Calculated properties

Task: estimate the a mean-field microkinetic model on rev-vdW-DF2 (worse than guessing on published processes) result for the thermal ALD recipe for TaSi₂ on silicon-terminated TaSi₂(101̄2) with Ta(N(CH₃)₂)5 dosed before SiH₄ (doses: 10 Pa for 2 s then 100 Pa for 10 s, with 5 s purges) (remark: this model missed its lab check; the model has no sink for the precursor's carbon, so any that stays limits growth; saturation is unsure, as dense layers rebuild the surface; no growth of TaSi2, with solid SiC favoured; that may be false, as this functional puts deposition too far uphill).
Answer: net Si growth per cycle (100 °C) 0.00 atoms/nm², net Ta growth per cycle (100 °C) 0.00 atoms/nm², net Si growth per cycle (200 °C) 0.00 atoms/nm², net Ta growth per cycle (200 °C) 0.00 atoms/nm², net Si growth per cycle (300 °C) 0.00 atoms/nm² and net Ta growth per cycle (300 °C) 0.00 atoms/nm²

Q: What does a mean-field microkinetic model on RPBE//rev-vdW-DF2 (worse than guessing on published processes) give for thermal ALD of TiSi2 on Si-terminated C49-TiSi2(021) (axes a < c < b) from TiI4, then SiH4, then H2 (doses: 10 Pa for 2 s then 100 Pa for 10 s then 100 Pa for 10 s, with 5 s purges) (remark: this model missed its lab check; some by-products' volatility is assumed; no growth of TiSi2; that may be false, as this functional puts deposition too far uphill)?
A: The net Si growth per cycle (100 °C) is 0.00 atoms/nm², the net Ti growth per cycle (100 °C) is 0.00 atoms/nm², the net Si growth per cycle (300 °C) is -0.024 atoms/nm², the net Ti growth per cycle (300 °C) is -0.013 atoms/nm², the net Si growth per cycle (400 °C) is -0.20 atoms/nm² and the net Ti growth per cycle (400 °C) is -0.10 atoms/nm².

Q: What does a mean-field microkinetic model on r2SCAN+rVV10//rev-vdW-DF2 (worse than guessing on published processes) give for thermal ALD of WSi₂ on Si-terminated tetragonal WSi₂(112) using WOCl₄ and then SiH₂Cl₂ (doses: 10 Pa for 2 s then 100 Pa for 10 s, with 5 s purges) (remark: this model missed its lab check; some by-products' volatility is assumed; saturation is unsure, as dense layers rebuild the surface; no growth of WSi2, with solid SiO2 favoured; that may be false, as this functional puts deposition too far uphill)?
A: The net Si growth per cycle (100 °C) is 0.00 atoms/nm² and the net W growth per cycle (100 °C) is 0.00 atoms/nm².